With r²SCAN, we obtain for the (001) surface of Si [C2/m] (11.1 Å film, hydrogen-capped) an electron affinity of 3.83 eV.

With PBE+D3, we obtain for a 2D sheet of Bi₃SbTe₆ [Cm] (thickness 1 layer) (remark: doubtful) an electron affinity of 4.34 eV.